Pb2MgCdSn2Se6 in C2 by r2SCANh (remark: doubtful: it includes the strain energy of another functional's geometry) → energy of mixing from PbCdSnSe3 and PbMgSnSe3 in the Imm2 structure -0.988 meV/atom